- TiSn₂S₆ [No. 164]: B3LYP calculated smallest direct gap 1.737 eV
- BAlN₂ [No. 115], (001) biaxial strain, ε = -0.5%: HSE06@PBE calculated smallest direct gap 4.484 eV